Cd7ZnSe8 in Cm, neutral Se vacancy (VSe) (site 2 of 8), relative to the pure elements, supercell of 32 atoms by PBEsol -> formation energy 2.65 eV
W2MoCrN4 in P-6m2, neutral W vacancy, 32-atom cell, from the pure elements by HSE06 (remark: doubtful: it includes the strain energy of another functional's geometry) -> formation energy -0.16 eV
Cd5Hg3Se6Te2 in P1, neutral Hg interstitial, 32-atom cell, from the pure elements by r2SCAN -> formation energy 1.78 eV
BaLaTe2 in P4/mmm, neutral Ba-on-La antisite, 32-atom cell, from the pure elements by HSE06 (remark: doubtful: it includes the strain energy of another functional's geometry) -> formation energy -0.82 eV
Sn2Pt2SSe7 in P1, neutral Pt vacancy (VPt) (next to 6 Se), relative to the pure elements, supercell of 36 atoms by HSE06 (remark: doubtful: it includes the strain energy of another functional's geometry) -> formation energy 3.52 eV
Ba9SrCa2 in P4/mmm, neutral Ca-on-Ba antisite (site 1 of 4), 24-atom cell, from the pure elements by BEEF-vdW (remark: doubtful: it includes the strain energy of another functional's geometry) -> formation energy 0.16 eV
La2Rh4AlGe3 in P-4m2, neutral Al interstitial, 30-atom cell, from the pure elements by PET-OMAD-S (machine-learned potential) -> formation energy 1.46 eV
BaCuBi in P6_3/mmc, neutral Cu vacancy (VCu), relative to the pure elements, supercell of 24 atoms by HSE06 (remark: doubtful: it includes the strain energy of another functional's geometry) -> formation energy 0.43 eV
NbMoCu2Al8 in P312, neutral Mo on the Cu site (MoCu) (next to 9 Al and 3 Mo), relative to the pure elements, supercell of 36 atoms by PBEsol -> formation energy -1.08 eV
La6PtSe3S2 in P-1, neutral Pt-on-S antisite, 36-atom cell, from the pure elements by r2SCAN -> formation energy 2.70 eV
Fe2Pd6Au in Fmmm, neutral H interstitial (H_i), relative to the pure elements, supercell of 27 atoms by BLYP (remark: doubtful: it includes the strain energy of another functional's geometry) -> formation energy 0.42 eV
In4Ga2P3As3 in Pm, neutral In on the Ga site (InGa) (next to 1 As and 3 P), relative to the pure elements, supercell of 24 atoms by r2SCAN -> formation energy 0.04 eV
AuAsTe4 in C2/m, neutral Te interstitial (Te_i), relative to the pure elements, supercell of 36 atoms by vdW-DF3-opt2 (remark: doubtful: it includes the strain energy of another functional's geometry) -> formation energy 2.06 eV
Pd12AgSn3 in P4/mmm, neutral B interstitial (B_i), relative to the pure elements, supercell of 32 atoms by HSE06 (remark: doubtful: it includes the strain energy of another functional's geometry) -> formation energy -0.81 eV
Ga7P3As2Sb2 in Cm, neutral Ga vacancy (next to 4 Sb), 42-atom cell, from the pure elements by HSE06 (remark: doubtful: it includes the strain energy of another functional's geometry) -> formation energy 0.98 eV
Sc3CoAg2 in Cmmm, neutral Ag vacancy (VAg) (next to 6 Ag and 8 Sc), relative to the pure elements, supercell of 36 atoms by PBEsol -> formation energy 1.43 eV